a 5-atom Rh cluster on Si(111), with one CH3 on each top Si atom, lowest form found, unreacted with the surface; DFT-PBEsol (remark: the same calculation in r2SCAN+rVV10 missed its lab check; may include a change of the surface itself; an atom lies within the surface; includes the cost of raising sunken adatoms to the surface); E_b/n relative to isolated adatoms (positive = attractive) -1.95 eV
Rh_2 on low-temperature (α) cristobalite SiO2(101), 4.9 F·nm⁻², best structure from the search, no reaction with the substrate; DFT-PBEsol (remark: the same calculation in r2SCAN+rVV10 missed its lab check; an atom lies within the surface; rests on an intact structure that is metastable against reacting with the surface; the flat form isn't level); E_b/n relative to isolated adatoms (positive = attractive) 0.60 eV; binding energy of one atom to the rest of the adsorbed cluster, relative to an isolated adatom (positive if bound) 1.21 eV
a 4-atom Al cluster on TiN(111), with a full layer of NH in the places of the next N, lowest form found, unreacted with the surface; DFT-PBEsol (remark: the same calculation in r2SCAN+rVV10 missed its lab check; an idealized termination); E_b/n relative to isolated adatoms (positive = attractive) -0.26 eV; binding energy of one atom to the rest of the adsorbed cluster, relative to an isolated adatom (positive if bound) -0.34 eV; energy per atom relative to the bulk metal 0.30 eV; E_b = (E_slab + n E_atom − E_cluster/slab)/n 3.51 eV; fragmentation energy into adsorbed clusters of 2 and 2 atoms -0.53 eV
a 6-atom Bi cluster on monolayer MoS2, lowest form found, unreacted with the surface; HSE06+D3(BJ)//r2SCAN+rVV10 (remark: the same calculation in r2SCAN+rVV10 missed its lab check); E_b/n relative to isolated adatoms (positive = attractive) 1.82 eV; E_b = (E_slab + n E_atom − E_cluster/slab)/n 2.37 eV; fragmentation energy into adsorbed clusters of 4 and 2 atoms 1.46 eV
zinc cluster (n = 3) on a bare AlN(10-10) substrate, best structure from the search, no reaction with the substrate; r2SCAN+rVV10 (remark: this method missed its lab check; the flat form isn't level); E_b/n relative to isolated adatoms (positive = attractive) 0.05 eV; binding energy of one atom to the rest of the adsorbed cluster, relative to an isolated adatom (positive if bound) 0.19 eV; energy per atom relative to the bulk metal 0.56 eV; E_b = (E_slab + n E_atom − E_cluster/slab)/n 1.13 eV
a 5-atom Pt cluster on bare α-Al2O3(0001), lowest form found, unreacted with the surface; r2SCAN+rVV10 (remark: this method missed its lab check; the flat form isn't level); E_b/n relative to isolated adatoms (positive = attractive) 1.77 eV; binding energy of one atom to the rest of the adsorbed cluster, relative to an isolated adatom (positive if bound) 2.10 eV; energy per atom relative to the bulk metal 1.90 eV; E_b = (E_slab + n E_atom − E_cluster/slab)/n 4.21 eV; fragmentation energy into adsorbed clusters of 3 and 2 atoms 2.56 eV
5-atom In cluster on Ru(0001), with a full layer of H in fcc hollows, best structure from the search, no reaction with the substrate; RPBE (remark: the same calculation in r2SCAN+rVV10 missed its lab check; a larger cell may hold a lower, longer shape); E_b/n relative to isolated adatoms (positive = attractive) -0.06 eV; binding energy of one atom to the rest of the adsorbed cluster, relative to an isolated adatom (positive if bound) -0.10 eV; E_b = (E_slab + n E_atom − E_cluster/slab)/n 1.84 eV; fragmentation energy into adsorbed clusters of 3 and 2 atoms -0.11 eV
Al5/Cu(100), best structure from the search, no reaction with the substrate; RPBE (remark: the same calculation in r2SCAN+rVV10 missed its lab check; a larger cell may hold a lower, longer shape); E_b/n relative to isolated adatoms (positive = attractive) 0.22 eV; binding energy of one atom to the rest of the adsorbed cluster, relative to an isolated adatom (positive if bound) 0.20 eV; energy per atom relative to the bulk metal -0.10 eV; E_b = (E_slab + n E_atom − E_cluster/slab)/n 3.26 eV; fragmentation energy into adsorbed clusters of 3 and 2 atoms 0.54 eV